hexagonal C2 In1 Sc4 Si1 (P6̄m2); hybrid DFT (HSE06); computed bandgap: 0.00 eV
cubic Pt-Ir-Cu compound PtIrCu₂ (Fm3̄m), with the lattice vectors of PtAgCu₂; WC; total magnetic moment per atom: 0.00 μ_B/atom
rhombohedral In₂PbCl₆ (indium lead chloride) (R3); DFT-PBEsol; volume: 28.4 Å^3/atom
orthorhombic GaAl₂Sb₃ (gallium aluminum antimonide) (C222₁); GW (G0W0@PBE); computed bandgap: 1.41 eV
tetragonal Zr-Co-Al compound Zr₂CoAl₈ (P4/mmm); SCAN; ΔE_f: -0.51 eV/atom
c-Zr₃N₄ (I4̄3d), -0.5% (110) biaxial strain; DD-RSH-CAM; computed bandgap: 1.51 eV; vs lab value: unstrained Zr3N4 (cubic Th3P4 type, I-43d): band gap = 1.6 eV (direct; spectroscopy combined with theory, soft X-ray spectroscopy)
monoclinic Br1 Cl3 K1 Na2 Tl1 (Pm), +3% (001) biaxial strain; DFT (r2SCAN); computed bandgap: 4.09 eV
BeCd3TeS3 (R3m), on the lattice of BeHg3TeS3; GAM (remark: doubtful: this method may have relaxed the cell to another structure than the given one; without LO-TO splitting); ω_max(Γ): 405 cm^-1